A C atom (in C2H6Al; bonded to 3 H and Al; one of 2 alike) of the adsorbed product of the step O-H* + AlMe3 → O-AlMe2* + CH4 on surface of dried amorphous SiO$_2$, with exposed Si atoms under strain and 1.4 free OH per square nanometre (0.69 nm⁻² coverage) was studied in HSE06 ΔSCF on r2SCAN+rVV10 geometries (remark: not checked against measurements; one small patch, and a learned potential made the glass; the surface is metastable, as it has a lower form; the product may have lower forms), where its core-level C 1s binding-energy shift (relative to C bonded to 3 H and Al in gaseous AlMe3) equals -0.78 eV.